DFT results

According to mBJ, rhombohedral CrAlF₆ in No. 148 has a largest spin moment on one atom of 2.754 μB.

According to HSE06, rhombohedral CdNiC₂O₆ in No. 148 ((0001) in-plane biaxial strain of +2%, no out-of-plane cell relaxation) has a largest spin moment on one atom of 1.789 μB and a mean in-plane stress, positive in tension of 6.047 GPa.

At the PBE0 level, monoclinic In₂CrN₃ in No. 12 shows a largest spin moment on one atom of 2.812 μB.

At the HSE06 level, trigonal ZrMn₂O₆ in No. 162 (external pressure of 2.5 GPa) (remark: not the ground state) shows a largest spin moment on one atom of 2.699 μB.

According to HSE06, monoclinic CuNiO₂ in No. 12 ((001) in-plane biaxial strain of +1%, no out-of-plane cell relaxation) (remark: doubtful) has a largest spin moment on one atom of 1.669 μB.

At the r²SCAN level, Fr2MnI2Cl4 in I4/mmm (-1% biaxial strain in the (001) plane) shows a largest spin moment on one atom of 3.215 μB, an energy relative to the unstrained cell of 0.162 meV/atom and a mean in-plane stress, positive in tension of -0.124 GPa.

At the LDA+U level, monoclinic Gd₃RbTl₂S₆ in No. 12 shows a largest spin moment on one atom of 6.877 μB.

At the r²SCAN level, monoclinic Cs₂PuBr₅Cl in No. 8 shows a largest spin moment on one atom of 4.430 μB.